At the r²SCAN level, interstitial B at the coincidence interface of Al3Sc(111) with Si-terminated 3C-SiC(111) (most stable interstitial site, one solute atom per 1.16 nm², matched at 4:13 surface cells, rotated by 13.9°, SiC strained by 4.1% and 4.1%) (remark: not checked against measurements; an idealized interface, with no sites tried inside the SiC) shows a ΔE_seg (bulk interstitial reference in Al3Sc, negative = segregation favored) of -1.08 eV.

At the RPBE level, interstitial oxygen at the coincidence interface of Al3Sc(111) and wurtzite AlN(000-1) with N termination (one solute atom per 1.16 nm², matched at 4:13 surface cells, rotated by 13.9°, AlN strained by 3.2% and 3.2%) (remark: not checked against measurements; an idealized interface, with no sites tried inside the AlN) shows an E_seg,min (bulk interstitial reference in Al3Sc, negative = bound) of -1.62 eV.